Calculated properties

Q: What does r2SCAN give for La3ScS6 (Pnnm)?
A: The effective mass of electrons along the crystallographic c axis is 0.40 mₑ, the effective mass of electrons along the crystallographic b axis is 0.68 mₑ and the electron effective mass along the a axis is 0.71 mₑ.

Task: estimate the r²SCAN+rVV10 result for CsRb2AsS4 (I-42m).
Answer: electron effective mass in the ab plane 1.0 mₑ and effective mass of electrons along the crystallographic c axis 0.94 mₑ

Q: What does r²SCAN+rVV10 give for Cs2PaBr5Cl (I4mm)?
A: The electron effective mass in the ab plane is 6.5 mₑ and the effective mass of electrons along the crystallographic c axis is 13 mₑ.

Task: estimate the r²SCAN+rVV10 result for C14H10N2O4PtS4 (P-1).
Answer: effective mass of electrons at an angle of 14° to the normal of the (100) plane 0.68 mₑ, me* at 11° from [01−1] 2.2 mₑ and me* at 11° from [111] 7.4 mₑ

Q: What does r²SCAN+U give for Na6Ni3MnSb2O12 (P2)?
A: The me* at 5° from the ab-plane normal is 0.43 mₑ and the electron effective mass perpendicular to that direction is 0.39 mₑ.

Q: What does r²SCAN+rVV10 give for C4H12CuN2O4 (P21/c)?
A: The electron effective mass me* at 14° from c is 4.7 mₑ and the effective mass of electrons at an angle of 14° to the normal of the (100) plane is 6.8 mₑ.

Task: estimate the r2SCAN result for Na3Ca2TaO6 (C2/m).
Answer: [101]-direction electron mass 0.90 mₑ, effective mass of electrons along the crystallographic b axis 1.2 mₑ and [10−1]-direction electron mass 2.1 mₑ

Q: What does r²SCAN+U give for MnBO3 (C2/c)?
A: The me* at 12° from [101] is 0.64 mₑ, the effective mass of electrons along the crystallographic b axis is 0.92 mₑ and the me* at 11° from [10−1] is 2.4 mₑ.

Q: What does r2SCAN give for AlCm3S6 (Cmc21)?
A: The electron effective mass along the a axis is 0.76 mₑ, the effective mass of electrons along the crystallographic c axis is 11 mₑ and the effective mass of electrons along the crystallographic b axis is 19 mₑ.

Q: What does r2SCAN give for Ge7Si25 (P1)?
A: The me* at 14° from [1−10] is 0.25 mₑ, the electron effective mass at 13° from the a axis is 0.26 mₑ and the electron effective mass perpendicular to the ab plane is 0.35 mₑ.

Task: estimate the r²SCAN+rVV10 result for C13H14N2O2S (P21).
Answer: me* at 16° from [10−1] 1.7 mₑ, effective mass of electrons along the crystallographic b axis 2.6 mₑ and me* at 13° from [101] 3.8 mₑ

Q: What does r2SCAN give for Li4TlBiO6 (C2)?
A: The me* at 8° from [101] is 0.41 mₑ, the effective mass of electrons along the crystallographic b axis is 0.42 mₑ and the me* at 6° from [10−1] is 0.46 mₑ.